compound, system, functional, remark, C_Q (e²qQ/h) of ¹¹⁵In [MHz], asymmetry parameter η of the electric field gradient tensor
"InGaZnO4 (amorphous, low density, 5.24 g/cm³)", "In atom (bonded to 6 O; 3.85 Å from the defect) at an O vacancy holding two H (charge +2; as one H on metal and a hydroxyl; the missing O was bonded to 2 In and 1 Ga; nearest metals Ga at 1.8 Å, In at 2.3 Å, In at 2.4 Å, Ga at 3.2 Å and In at 3.4 Å)", r2SCAN, "such values missed their lab check, which had only other elements; a learned potential made the glass", 176, 0.23